According to r2SCAN with HSE06 band edges, Nd on Y's site in M-YTaO4 in C2/c (in the growth that favours it most) has a defect formation energy of the 0 charge state for EF at the valence band edge of 0.18 eV. At the DFT-r2SCAN level, the (011) surface of orthorhombic TiInCuS4 in No. 74 (terminated by half a plane of In, with Cu beneath) shows a surface energy per unit area of 0.54 J/m^2. At the DFT-HSE06 level, the (001) surface of LiBa2Cu3O6 in Fmmm (ending in 2 O over Li, from the bulk band edges) (remark: The ionisation energy lies outside the usual range, so it may be wrong) shows a conduction band minimum below the vacuum level of 4.23 eV. At the DFT-r2SCAN level, the (001) surface of tetragonal AuPdLaGe2 in No. 129 (terminated by half a plane of Au, with Ge beneath) shows a mean tensile surface stress (τ11 + τ22)/2 of 0.0 N/m. According to DFT-HSE06, O-vacancy-assisted migration of O-site N in cubic Sc2O3 in No. 206 (bixbyite, q = -1) has a migration barrier for 3D percolation of 2.94 eV and a highest transition state energy for dopant hopping of 2.91 eV. At the r2SCAN with HSE06 band edges level, a C substitutional on O in rhombohedral Al3O3N in No. 166 (remark: further charges may be stable) shows a (+4/+3) thermodynamic transition level above the valence band edge of 0.49 eV, a (+4/+3) thermodynamic transition level below the conduction band edge of 5.37 eV, a (+3/+2) thermodynamic transition level above the valence band edge of 0.91 eV, a (+3/+2) thermodynamic transition level below the conduction band edge of 4.94 eV, a (+2/+1) thermodynamic transition level above the valence band edge of 1.20 eV and a (+2/+1) thermodynamic transition level below the conduction band edge of 4.66 eV. According to r2SCAN+rVV10 with HSE06 band edges, a Li substitutional on Cd in hexagonal CdCsBr3 (remark: further charges may be stable) has an unpaired electron number in the q = 0 state of 1 and an unpaired electron number in the q = -1 state of 0.00. At the r2SCAN+rVV10 with HSE06 band edges level, a Sb vacancy defect in rhombohedral ScSb3Te6 in No. 166 (at the defect's most favorable μ limit) shows a formation energy (EF = Eg/2) of 0.60 eV. According to r2SCAN with HSE06 band edges, an O self-interstitial in monoclinic Nb3CuO8 in No. 14 (at the defect's most favorable μ limit) (remark: further charges may be stable) has a formation energy (EF = Eg/2) of 1.57 eV. At the DFT-r2SCAN level, the (114) surface of SrMnAsF in P4/nmm (ending in As over Sr) shows a change in distance of the outermost As atoms from the slab midplane on relaxation of 0.01 Å. According to DFT-r2SCAN, tetragonal MoFeSr2O6 in No. 87 has a spontaneous magnetization of 0.38 T and an electron spin polarisation at εF of -100 %. In experiments on it, the saturation magnetisation is 0.339 T (tetragonal double perovskite, low-temperature limit). According to DFT-r2SCAN, the (210) surface of luzonite-type In0.25Ga0.75P in No. 215 (terminated by half a plane of Ga, with P beneath, from the bulk band edges) has a conduction band minimum below the vacuum level of 3.64 eV.